Computed values

When an ordered monolayer of the alkyne C10H18 (R-C≡CH → RCC* + ½ H2, R = octyl) on bare Cu(111) (5.21 molecules per nm², 2 per cell) is calculated with optB88-vdW on rev-vdW-DF2 geometries (remark: this kind of calculation missed its lab check; such changes were mostly too negative; noisy by about 0.05 eV), the work function shift relative to the uncoated surface is -1.86 eV.
We ran rev-vdW-DF2 on atomic C adsorbed on Si-terminated RhSi(011) (MnP structure type, axes b < a < c) (periodic surface cell of 1.58 square nanometres) (remark: the surface itself rearranges; lies above a mixture of thinner and denser layers in rev-vdW-DF2) and found that its work function Φ at 5.1 nm⁻² is 5.14 eV, its Δq_Bader per adsorbate (mean, negative for electron gain) at 5.1 nm⁻² is -1.67 e, its work function Φ at 7.6 nm⁻² is 4.88 eV and its Δq_Bader per adsorbate (mean, negative for electron gain) at 7.6 nm⁻² is -1.66 e.
When an additional C atom in a-Ta₃₆Si₁₄N₅₀ (averaged over cells, tunneling neglected) is calculated with PBEsol + harmonic transition-state theory on rescaled r2SCAN geometries and vibrations (remark: not checked against measurements; the glass itself settled at a site, which makes this unsure; mostly host atoms move at a saddle, so the prefactor is poor; for H in metallic glasses such barriers are mostly above the measured ones; a learned potential made the glass; may be off by several orders of magnitude), the common logarithm of the diffusion coefficient D (m² s⁻¹) at 25 °C is -53.9, the common logarithm of the diffusion coefficient D (m² s⁻¹) at 100 °C is -44.4 and the common logarithm of the diffusion coefficient D (m² s⁻¹) at 400 °C is -27.6.
We ran LAK ΔSCF on r2SCAN geometries on a metal with a share of the trapped electrons at an O vacancy (charge 0) in low-density amorphous InGaZnO₄ (4.75 g/cm³) (remark: not checked against measurements; a learned potential made the glass; most sites include a lasting rearrangement of the glass) and found that its Zn 2p core-level shift (CLS) averaged over 7 Zn sites and referenced to the mean Zn binding energy in the defect-free film is -0.06 eV, its lowest shift in Zn 2p core-electron binding energy (ΔCEBE) among 7 zinc sites, measured from the zinc mean in the defect-free film is -0.78 eV, its XPS binding-energy shift of Zn 2p from the zinc average in the defect-free film (highest value among 7 sites where the probed atom is Zn) is 0.48 eV, its 1σ of the Zn 2p CLS (N = 7 sites with Zn as that atom) is 0.43 eV, its mean shift in Zn 2p core-electron binding energy (ΔCEBE) across the 4 sites whose first coordination shell is 2 O, measured from the Zn average in the defect-free film is 0.17 eV and its mean shift in Zn 2p core-electron binding energy (ΔCEBE) across the 3 sites whose first coordination shell is 3 O, measured from the Zn average in the defect-free film is -0.38 eV.
When the gas-phase dissociative ionization e⁻ + SiH3(iBu) → SiH2(iBu) + H⁺ + 2 e⁻ is calculated with B2GP-PLYP-D3(BJ)//ωB97X-D3(BJ) (remark: not checked against measurements), the thermodynamic threshold (T = 0 K) is 17.40 eV.
When a free-standing 0.37 nm thick (101) film of CuAl2 (I4/mcm) (6 atomic layers, both faces Al-terminated and cut 0.34 Å above the next Cu layer) is calculated with RPBE on rescaled r2SCAN geometries (remark: this method missed its lab check on elements' work functions), the Φ is 4.34 eV.
We ran rev-vdW-DF2 on the reaction MoOCl4* + SiCl3* → MoOCl3* + SiCl4* on Si-terminated hexagonal MoSi2(10-11) (remark: further bonds break past the saddle) and found that its stretched Mo-Cl bond length in the TS geometry (bond breaking) is 3.32 angstrom, its Cl-Si bond length in the transition state (forming bond) is 2.40 angstrom, its magnitude of the TS imaginary frequency with the slab atoms held fixed is 108 cm^-1, its total net Bader charge of the adsorbed species in the TS geometry is -2.83 e and its E_ZPE(TS) − E_ZPE(IS) is -0.03 eV.
When a pair of neutral Pd and Re atoms in vacuum (most stable electronic state found, E = 0 for the dissociated atoms) is calculated with scalar-relativistic r2SCAN (remark: not checked against measurements), the pair potential V(r) at r = 0.4 Å is 7758.8 eV, the pair potential V(r) at r = 0.45 Å is 5363.9 eV, the pair potential V(r) at r = 0.5 Å is 3793.1 eV, the pair potential V(r) at r = 0.6 Å is 2047.4 eV, the pair potential V(r) at r = 0.7 Å is 1170.7 eV and the pair potential V(r) at r = 0.8 Å is 680.7 eV.